Computed values

[HSE06-D3(BJ)//r²SCAN+rVV10] amorphous HfO2 with 6.7×10¹⁴ OH/cm², reaction SiCl4 → SiCl3* + Cl*, in-plane cell area 1.19 nm² (remark: not checked against measurements; one patch of a glass that a learned potential made): final-state energy with products adsorbed, relative to reactants at infinite separation = -1.43 eV
[transition-state theory on rev-vdW-DF2//r²SCAN+rVV10] bare TiN(100), reaction [C2H5S2]* + Ru(EtCp)2 → EtCp* + [C2H5S2]Ru(EtCp)* (Ru(EtCp)2 = bis(ethylcyclopentadienyl)ruthenium) at a full inhibitor layer of 1,2-ethanedithiol (bound by ethanedithiol → C2H5S2* + ½ H2; 3.4 per nm²), less one molecule per cell,, 1.78 nm² cell, gas at 10 Pa (remark: not checked against measurements; an unconfirmed saddle; other bonds change too; the reference layer relaxed to a lower form; with estimated vibrations): Arrhenius activation energy Ea with the adsorbed state as initial state, T = 250 °C = 2.12 eV, log10 of the first-order rate constant for reaction of the adsorbed species, in s⁻¹, at 250 °C = -6.9, log10 of the reverse rate constant in s⁻¹ at 250 °C = 4.1, log10 of the forward turnover frequency in s⁻¹ at 250 °C, neglecting the reverse reaction = -12.1
[ωB97M-V//r²SCAN+rVV10] amorphous SiO2 with 4.1×10¹⁴ OH/cm², reaction Mo(MeCp)(CO)2(NO) → Mo(MeCp)(CO)(NO)* + CO (Mo(MeCp)(CO)2(NO) = dicarbonyl(methylcyclopentadienyl)(nitrosyl)molybdenum) at a full inhibitor layer of acetic acid (bound by AcOH + OH* → C2H3O2* + H2O; 3.4 per nm²), less one molecule per cell,, in-plane cell area 1.45 nm² (remark: not checked against measurements; one patch of a glass that a learned potential made; the slab has a lower form): final-state energy with products adsorbed, relative to reactants at infinite separation = 0.50 eV, reaction energy including product desorption, relative to the separated reactants = 0.60 eV